The (001) face of CsI2Br (space group Pnma) (9.7 Å thick) was studied in DFT (r2SCAN), where its ionization potential equals 6.24 eV.
Within DFT-PBEsol, Hf2TaZr3GaBi2 (space group Amm2) is found to have a volume of 21.3 Å³/atom.
Within DFT (r2SCAN), the (110) face of Pd2Au2Cu (space group C2/m) (7.1 Å thick) is found to have a density of states within about 0.2 eV of the Fermi level of 0.478 states/eV per atom.
Within HSE12s, the (100) face of K2NaNbO4 (space group I-4) (14.3 Å thick) (remark: doubtful: it includes the strain energy of another functional's geometry) is found to have a surface energy of 0.43 J/m2.
Within DFT (r2SCAN), Cd3Hg2Se2S3 (space group Imm2) is found to have a formation energy of -0.54 eV/atom.
Within DFT-PBEsol, InGaAl2B2P6 (space group P1) is found to have an electron effective mass of 0.34 m_e.
The (11-20) face of ZnIr2Sn2 (space group P-3m1) (8.7 Å thick) was studied in r²SCAN+rVV10, where its surface energy equals 1.45 J/m2.
The (001) surface of CaMg3Zn (space group P21/m) (7.8 Å film) was studied in DFT-PBEsol (remark: doubtful), where its density of states within about 0.2 eV of the Fermi level equals 0.539 states/eV per atom.